Calculated properties

amorphous In-Ga-Zn oxide (In:Ga:Zn = 1:1:2), H atom (neighbours Zn at 1.71 Å (which has 3 O), Ga at 1.74 Å (4 O); nearest O at 2.51 and 2.58 Å) at interstitial H (charge -1; as H on metal; nearest metals Zn at 1.7 Å, Ga at 1.7 Å, Zn at 2.6 Å, Ga at 3.2 Å and In at 3.3 Å) by LAK on r2SCAN geometries (remark: such values missed their lab check, which had only other elements; a learned potential made the glass; usually not the lowest form at this charge; includes a lasting rearrangement of the glass) -> quadrupole coupling C_Q of ²H 0.048 MHz, field-gradient asymmetry η 0.76
F-terminated amorphous HfO2 (6.7 F nm⁻²), Cl atom (bonded to Ti, and to 2 Hf of the surface) of intact adsorbed TiCl4, coverage 0.84 per nm² by r2SCAN ΔSCF on r2SCAN+rVV10 geometries (remark: not checked against measurements; one small patch, and a learned potential made the glass; the surface is metastable, as it has a lower form; a bond of the surface opens) -> core-level Cl 2p3/2 binding-energy shift (relative to Cl bonded to Ti in gaseous TiCl4) -1.37 eV, initial-state part of the Cl 2p3/2 shift (relative to Cl bonded to Ti in gaseous TiCl4) -0.15 eV, final-state (screening) part of the Cl 2p3/2 shift (relative to Cl bonded to Ti in gaseous TiCl4) -1.22 eV
monoclinic gallium oxide, vacancy-tin pair (V_Ga–Sn_Ga), charge -1, spin 1/2, on the Ga site with 4 O at a mean 1.84 Å and the Ga site with 4 O at a mean 1.84 Å, about Cs symmetry, nucleus: Ga with 6 O at 1.93 to 2.11 Å, 1.99 Å from the atom with the most spin, mean of 2 alike by r2SCAN on HSE06 geometries (remark: this charge is never the stable one; the isotropic part lacks core polarization; in a test radical the isotropic part was over 25% off the all-electron value) -> isotropic ⁶⁹Ga hyperfine coupling a -88.4 MHz, axial ⁶⁹Ga hyperfine coupling b (A∥ = a + 2b) -0.93 MHz
dried amorphous SiO2, with strained, exposed Si and 1.4 free OH per nm², reaction O-H* + WF6 → O-WF5* + HF (first ligand exchange), 1.45 nm² cell by transition-state theory on HSE06-D3(BJ)//r2SCAN+rVV10 (remark: r2SCAN+rVV10 missed its lab check on barriers; one patch of a glass that a learned potential made) -> log10 of the rate of crossing the barrier in s⁻¹ (from the gas at 1 Torr, per free site, 100 °C) -3.8, log10 of the rate of crossing the barrier in s⁻¹ (from the gas at 1 Torr, per free site, 200 °C) -2.8, log10 of the rate of crossing the barrier in s⁻¹ (from the gas at 1 Torr, per free site, 300 °C) -2.2, log10 of the rate of crossing the barrier in s⁻¹ (from the gas at 1 Torr, per free site, 400 °C) -1.7